Computed values

[r2SCAN meta-GGA] low-density a-InGaZnO4 (ρ = 4.75 g/cm³), In atom (neighbours O at 2.09, 2.09, 2.14, 2.16 and 2.52 Å; nearest metal Ga at 3.12 Å; 2.36 Å from the defect) at an O vacancy holding one H (charge 0; as H on metal; the missing O was bonded to 2 In and 1 Ga; nearest metals Ga at 1.8 Å, In at 2.2 Å, In at 2.4 Å, Ga at 3.3 Å and Zn at 3.3 Å) (remark: not checked against measurements; a learned potential made the glass; it may ionize in a larger cell; this method's Ga and In couplings were 30 to 70% too small in two measured radicals; the isotropic part lacks core polarization; this form is never the stable one in HSE06): A_iso(¹¹⁵In) = 842 MHz, ¹¹⁵In hyperfine coupling tensor principal component (smallest in magnitude) = 830 MHz, principal hyperfine parameter A_ii of ¹¹⁵In (second largest in magnitude) = 832 MHz, ¹¹⁵In HFCC (largest-magnitude principal component) = 865 MHz